Computed values

| Formula | Symmetry | Case | Functional | Remark | Result | measured |
|---|---|---|---|---|---|---|
| CuSbSc | P3m1, No. 156 | compare: mixture | LDA against the same mixture relaxed again | - | energy above the competing phase assemblage in the local-density approximation 30 meV per atom | - |
| Cu2S | P21 | - | HSE06 | - | calculated smallest direct band-gap energy E_g,dir 1.46 eV | Cu2S (γ): smallest direct gap = 1.7 eV (film, 300 K, transmission and reflection) |
| Ba4Be4Ge19 (321) surface | I-43m, No. 217 | - | r2SCAN | may be polar | surface energy 1.01 J/m² | - |
| ordered GaAs0.25P0.75 | P-43m, No. 215 | - | r2SCAN | - | shear modulus 55 GPa; Young's modulus of elasticity 136 GPa | - |